DFT results

## O vacancy with added H and F near the interface of monoclinic HfO2(001) on amorphous SiO2, defect depth 0.2 Å from interface 1, host m-HfO2
HISS results
remark: one site in one model; includes a wider rearrangement of the stack; the same calculation in HSE06 missed its lab check
(+2/0) charge transition level above the VBM of monoclinic HfO2: 3.82 eV